First-principles data

| crystal | space group | case | lab value | method | remark | formation enthalpy [eV/atom] |
|---|---|---|---|---|---|---|
| Bi4I4SSe3 | Pm | - | - | AM05 | doubtful: it relaxed to a cell whose proportions differ from the given one's by over 8% | -0.46 |
| NiPtSi2 | Pmn2_1 | - | - | LDA | doubtful: it includes the strain energy of another functional's geometry | -0.62 |
| orthorhombic tridymite (SiO2) | C2221 | - | SiO2 (c II, P3121): formation enthalpy -910.7 kJ/mol (298.15 K, crystalline form stable below 848 K) | PBEsol | doubtful: it includes the strain energy of another functional's geometry | -2.88 |
| InGaS3 | R32 | - | - | PBEsol | - | -0.58 |
| TiNbO4 | Cmmm | - | - | LDA | - | -3.18 |
| PtS4Sn | P2/m | - | - | rev-vdW-DF2 | - | -0.51 |
| TaW2 | Fmmm | - | - | PET-MAD-S 1.6 (machine-learned potential) | - | -0.05 |
| Mo2SSe3 | P2/m | sheet, 1 layer | - | LDA | doubtful: it includes the strain energy of another functional's geometry | -0.75 |
| Cd3SeTe2 | Imm2 | - | - | PBE | - | -0.51 |
| NbO4Y | P2/c | - | - | PBEsol | - | -3.28 |
| MoNTa | P4/nmm | - | - | r2SCAN | doubtful: it includes the strain energy of another functional's geometry | -0.89 |
| Al2Ga2Sr | I4/mmm | - | - | PET-OMat-S (machine-learned potential) | - | -0.37 |
| S5SeSn3 | Cm | - | - | PET-MAD-S 1.6+D3(BJ) (machine-learned potential) | - | -0.57 |
| AgMg3 | P6_3/mmc | - | - | PBE | doubtful: it includes the strain energy of another functional's geometry | -0.13 |
| monoclinic AlNbO4 | C2/m | - | - | MACE-MPA-0 (machine-learned potential) | - | -2.95 |
| Al2CoRu | R-3m | - | - | r²SCAN+rVV10 | doubtful: it includes the strain energy of another functional's geometry | -0.65 |